| formula | space group | case | theory | remark | result |
|---|---|---|---|---|---|
| Cr2TeO6 | - | thin film exposing the (001) face, ≈9 Å thick, O → Se substitution at the outermost O sites | PBEsol | - | calculated energy gap 0.00 eV |
| (10-10)-oriented Sc3Pt2 surface | P-3m1, #164 | film thickness 15.7 Å | LDA | - | density of states N(E) averaged over approximately EF ± 0.2 eV 0.816 states/eV per atom |
| CoPd3Ni4 | I4/mmm | (100) surface, 3.7 Å film | HISS | - | calculated energy gap 0.00 eV |
| (010)-oriented ZrCoGe surface | Pnma, #62 | film thickness 7.8 Å | optPBE-vdW | - | density of states N(E) averaged over approximately EF ± 0.2 eV 0.872 states/eV per atom |
| layered hexagonal MgMoN2 | - | La replacing Mo (LaMo), 1 of 8 replaced | r2SCAN-L | doubtful: it includes the strain energy of another functional's geometry | substitution energy 5.54 eV |
| K4Ta3NbO12 | Im-3m | neutral O vacancy (next to 1 Nb and 1 Ta), 40-atom cell | optB86b-vdW | - | calculated widest gap in the density of states around EF 1.679 eV; calculated HOMO-LUMO energy gap ΔEHL 0.000 eV |
| Y2Sn3Sb | I4_1/amd, #141 | neutral Y antisite on the Sn site (YSn) (12-fold site), cell size N_atoms = 24 | LAK | - | density of states N(E) averaged over approximately EF ± 0.4 eV 0.427 states/eV per atom |
| (010)-oriented Ni3Sb2As2 surface | P2_1/c, #14 | film thickness 6.4 Å | HISS | doubtful: it includes the strain energy of another functional's geometry | surface energy per unit area 0.98 J/m^2 |